According to DFT-r2SCAN, Er₂MgSi₂ (P4/mbm, tetragonal) (partner: GaN(10-10), face: (2 1 1)) has a r2SCAN-calculated adhesion work W_adh at the interface with GaN(101̄0) of 2.28 J/m^2 and a wetting ratio on GaN(101̄0) (r2SCAN) of 0.80. At the DFT-r2SCAN level, dihafnium silicide (I4/mcm, tetragonal) shows a r2SCAN-calculated adhesion work W_adh at the interface with GaN(101̄0) of 2.94 J/m^2, an interface energy with GaN(101̄0) (r2SCAN) of 1.32 J/m^2 and a wetting ratio on GaN(101̄0) (r2SCAN) of 0.61. At the DFT-r2SCAN level, Er₂Ga₂Mg (P4/mbm, tetragonal) (partner: GaN(10-10), face: (2 1 1)) shows a r2SCAN-calculated adhesion work W_adh at the interface with GaN(101̄0) of 2.38 J/m^2. According to DFT-r2SCAN, Ga₂MgSc₂ (P4/mbm, tetragonal) (partner: GaN(10-10), face: (2 1 1)) has a r2SCAN-calculated adhesion work W_adh at the interface with GaN(101̄0) of 2.40 J/m^2 and a wetting ratio on GaN(101̄0) (r2SCAN) of 0.90.